## clean (100) surface of TiN, surface Ti atom (bonded to 5 N, and to Br of the adsorbate; 0.1 Å below the adsorbate-free surface's top heavy atom; one of 3 alike) beside reacted SiBr4 (split into Br3Si (on Ti) and Br (on Ti)), coverage 0.86 per nm²
RPBE ΔSCF on r2SCAN+rVV10 geometries results
remark: its lab check passed, but had no case like this; other products may be lower
Ti 2p3/2 BE shift from the substrate signal: 0.19 eV